Simulation summary

With DFT-PBEsol, we obtain for a (010)-oriented surface of V3B4 (Immm, #71) (film thickness 4.5 Å) a work function of 4.63 eV.

With DFT (LDA), we obtain for a (0001)-oriented surface of Ca4Zn2Al (R-3m, #166) (film thickness 8.4 Å) a work function of 2.69 eV.